AlIn2P3 (C2/m), (001) biaxial strain, ε∥ = +2.25%, ε⊥ = 0 | DFT (r2SCAN) | power reflection coefficient at 589 nm 51.90 % | 589 nm refractive index 3.992 | extinction coefficient k at 589 nm 2.878 | 193 nm refractive index 1.078 | extinction coefficient k at 193 nm 2.409